Computed values

formula, space group, system, method, remark, result
reaction Rh(EtCp)(chd)* + O* → Rh(cyclo[C(CHCH3)CHCHCHCH])(chd)* + OH* on Rh(211) precovered with 7.9 O per nm², -, "1.78 nm² cell, chd: 1,3-cyclohexadiene", r²SCAN+rVV10//rev-vdW-DF2, "the same calculation in rev-vdW-DF2 missed its lab check on clean surfaces' barriers; the layer rearranges into a higher form than its reference, and a lower one may exist; an adsorbate's ring lies on the surface, and has nearly left its metal; the slab's lower magnetic state isn't used", reaction barrier referenced to the separately adsorbed reactants 1.41 eV
rutile TiO2, "P42/mnm, #136", "F on the O site, spin state with total moment 0 μB for defect charge +1 and 1 μB for defect charge 0", DD-r²SCAN, depends on the cell's size, (1+/0) charge transition level above the VBM 3.16 eV; (1+/0) charge transition level below the CBM 0.31 eV
hydrogen interstitial near the interface between orthorhombic Hf0.5Zr0.5O2(100) and amorphous Al2O3, -, "5.4 Å inside a-Al2O3 from interface 2, coordinated by 1 O (q = +1) or 2 Al (q = -1)", TASK, one site in one model; shallow levels aren't counted; its depth differs with its charge, stable charge q for E_F at the VBM of orthorhombic Hf0.5Zr0.5O2 1 e; most stable charge state for E_F at the conduction band minimum of orthorhombic Hf0.5Zr0.5O2 -1 e
sinoite (Si2N2O), -, "Co on the Si site, charge -1, spin 2, about C1 symmetry, nucleus: N with 2 Si at 1.68 Å and 1 Co at 1.88 Å, 1.88 Å from the atom with the most spin", PBEsol on HSE06 geometries, -, isotropic ¹⁴N hfcc 6.82 MHz; dipolar hyperfine coupling T of ¹⁴N (A∥ = A_iso + 2T) -1.70 MHz; quadrupolar coupling constant C_Q for nitrogen-14 -0.57 MHz; atomic spin population (Voronoi partitioning) 0.258 electrons
"initially bare amorphous InGaZnO4, then modified (O replaced by 2 F: 7.7 per nm²)", -, "recoil ejection of InF from the surface, kick along the outward normal to the group InF as a whole with ligands that it shared with its neighbours, which has 2 In-O, 3 In-F and 1 F-Zn bonds to the surface and whose In lies 1.78 Å below the highest atom, 1.16 nm² cell at 0 K", RPBE on r²SCAN geometries, not checked against measurements; a learned potential made the glass, energy to remove a neutral InF fragment to infinity without any relaxation 7.02 eV
surface reaction cyclo[C(O)CCH2CHCCCH2CH2](ads) → cyclo[CCCH2CH2CCCH2CH](ads) + O(ads) on Ir(100), -, -, harmonic transition-state theory on RPBE//rev-vdW-DF2, -, "lg(k_fwd/s⁻¹) at 200 °C -0.7; lg(k_fwd/s⁻¹) at 300 °C 1.7; lg(k_fwd/s⁻¹) at 400 °C 3.5; log10 of the reverse rate constant in s⁻¹ at 300 °C, per site at unit coverages 1.5"
"acidic Ti–O hydrolysis (cluster: Ti(OH)3-OTi(OH)3, model for: TiO2, etchant: aq. H3O⁺)", -, "hydrolytic pathway, 1 M etchant, 4 added explicit waters", ωB97M-V/C-PCM//B3LYP-D4, "this method missed its lab check; the metal has fewer neighbors than in many solids, so may react far more easily than its film; the metal may hold too few waters; ωB97M-V's barriers on metals are below measured ones; forms with a further bridge, which can be much lower, were left out", "free energy of activation ΔG_act (25 °C, max. rise from reactants or any prior minimum) 61.1 kJ/mol; log10 of the per-bond transition state theory rate in s⁻¹ at 25 °C in 1 M etchant 2.1"
pristine Si0.5Ge0.5(100) with buckled dimers in a p(2×2) arrangement, -, "surface Ge atom (bonded to 2 Si and Ge, and to Hf of the adsorbate; 0.2 Å below the adsorbate-free surface's top heavy atom; one of 2 alike) beside intact adsorbed HfCl4, areal coverage of 0.82 per square nanometer", r²SCAN on r²SCAN+rVV10 geometries, one random arrangement of the alloy, Q_Bader of Ge (ground state) -0.28 e; Bader charge of Ge with the core hole (hole charge included) -0.68 e
amorphous In-Ga-Zn oxide (In:Ga:Zn = 3:2:1), -, "O atom (bonded to 1 In and 2 Ga; to 2 In and 2 Ga without the defect; 2.29 Å from the defect) at an O vacancy (charge 0; the missing O was bonded to 1 In and 2 Ga; nearest metals Ga at 1.5 Å, In at 1.9 Å, Ga at 2.2 Å, Ga at 3.4 Å and Ga at 3.5 Å)", HSE06 on r²SCAN geometries, such values missed their lab check; a learned potential made the glass, oxygen-17 quadrupolar coupling C_Q 5.78 MHz
gas-phase dissociation CoCp(chd) → Co(chd) + Cp, -, "chd: 1,3-cyclohexadiene", r²SCAN-D4//ωB97X-D3(BJ), not checked against measurements; the double hybrid and the other functionals disagree; a ground state's spin is unsure, D_0 4.52 eV
bare (110) facet of InP, -, "etch step *In + *PH2 + HBr(g) → *In-Br + PH3(g) (HBr turning PH2 into PH3; once the site has reacted with 2 HBr), lateral cell area of 1.47 nm²", ωB97M-V//r²SCAN+rVV10, not checked against measurements; the reference surface relaxed to a lower form, "E_ads before reaction (negative = bound) -0.36 eV; energy of reaction between the separated reactants and the separated products -0.72 eV; reaction energy with products still adsorbed, relative to the separated reactants -1.93 eV"
gaseous P(NH2)(NHtBu)2, -, name: aminobis(tert-butylamino)phosphine, r²SCAN-D4//ωB97X-D3(BJ), not checked against measurements, vertical IP 7.47 eV; AIE 6.50 eV
"rock salt-type GaN:Li,Ta (12.5% Li, 12.5% Ta, relative to all cations)", -, "fully relaxed Ga36Li6Ta6N48 supercell, one special quasi-random structure", r²SCAN+rVV10, the same calculation in HSE06 missed its lab check, calculated energy gap (counting any defect levels) 2.03 eV
amorphous In-Zn oxide (In:Zn = 1:3), -, "O atom (bonded to 1 In and 2 Zn; to 2 In and 2 Zn without the defect; 1.66 Å from the defect) at interstitial H (charge +1; as a hydroxyl; nearest metals Zn at 2.3 Å, Zn at 2.5 Å, In at 2.8 Å, In at 2.8 Å and In at 3.0 Å)", LAK on r²SCAN geometries, such values missed their lab check; a learned potential made the glass; includes a lasting rearrangement of the glass, oxygen-17 quadrupolar coupling C_Q 3.68 MHz
GaSb (F-43m) with Te on 1.56% of the Sb sites (2.7×10²⁰ cm⁻³), -, "periodic array of neutral dopants, at the undoped r2SCAN+rVV10 lattice, no spin-orbit coupling", TASK on r²SCAN geometries, not checked against measurements, "doped-to-undoped band velocity ratio at the Fermi surface, corrected for supercell band folding 0.97; unfolded spectral weight at the Fermi level 98 %; Te-projected weight of the band at E_F 2.7 %; wavefunction weight of the undoped band on the replaced atom at k_F 0.8 %"
a-In–Ga–Zn–O with cation ratio In:Ga:Zn = 1:1:4, -, "O atom (bonded to 1 Ga and 3 Zn at 1.83 to 2.39 Å), no defects, quench #5", LAK on r²SCAN geometries, "such values missed their lab check; a learned potential made the glass; the sign means little, as η is near 1", oxygen-17 quadrupolar coupling C_Q -3.38 MHz
Al2Pt, "Fm-3m, #225", "vacancy-mediated migration of Co, substitutional on the Al site, paired with V_Al", RPBE on r²SCAN geometries, not checked against measurements; activation energies built on it missed their lab check, "diffusion barrier along [1-10] 1.16 eV; upper-bound activation energy for migration in three dimensions 1.16 eV; peak energy of the highest impurity–vacancy exchange step, measured from the most strongly bound impurity–vacancy pair 1.16 eV"
"Al/H co-doped ZrO2 (antipolar o-phase, Pbca, 6.25% Al on cation sites, 3.12% H on anion sites)", -, "fully relaxed Zr30Al2O62H2 supercell, one special quasi-random structure", r²SCAN+rVV10, -, effective coordination number of O 3.4; mean O bond length 2.128 Å
monoclinic ZrO2(-111) hydroxylated to 4.5 bridged OH groups/nm², -, "surface O atom (bonded to 3 Zr, and to Hf of the adsorbate; 0.9 Å below the adsorbate-free surface's top heavy atom) beside intact adsorbed HfF4, areal coverage of 0.75 per square nanometer", r²SCAN on r²SCAN+rVV10 geometries, a bond of the surface opens, Q_Bader of O (ground state) -1.36 e; Bader charge of O with the core hole (hole charge included) -0.83 e
SiH3Cl adsorbed on Si-terminated Mo3Si(110) precovered with 3.7 PF3 per nm², -, 1.35 nm² cell, rev-vdW-DF2, "the layer rearranges into a higher form than its reference, and a lower one may exist", q_ads (Bader) -0.33 e; adsorption-induced work function shift Δφ 0.00 eV; harmonic ν_max of the adsorbate 2169 cm⁻¹
α-Al2O3, R-3c, "C on O's site next to Ge on Al's site, charge 0, spin 1/2, about C1 symmetry, nucleus: Al with 5 O at 1.86 to 2.05 Å and 1 C at 2.03 Å, 2.03 Å from the atom with the most spin", r²SCAN on HSE06 geometries, -, quadrupole coupling constant C_Q(²⁷Al) -6.31 MHz; atomic spin population (Voronoi partitioning) 0.038 electrons
Fe_Te defect in a free-standing 2H-MoTe2 monolayer, -, -, rev-vdW-DF2, -, q at E_F = E_VBM + E_g/2 0.00 e
"bare WC(0001), ending in W", -, "ordered monolayer of the thiol C8H18S (R-SH → RS* + ½ H2, R = octyl), 3.9 molecules per square nanometre, with 2 in the computational cell", r²SCAN+rVV10 on rev-vdW-DF2 geometries, this kind of calculation missed its lab check; such changes were mostly too negative, overlayer-induced change in work function ΔW -2.41 eV
reaction AlH3(N(CH3)3)* → AlH3* + N(CH3)3* on Al/Sc-terminated Al3Sc(111) precovered with 6.9 Cl per nm², -, simulation cell of 1.16 nm² in the surface plane, rev-vdW-DF2, "this method missed its lab check on clean surfaces' barriers; only an estimate, as no saddle converged", apparent activation energy relative to the gas-phase reactant -0.51 eV; ΔE_TS relative to the clean surface (gas-phase reference for both) 0.34 eV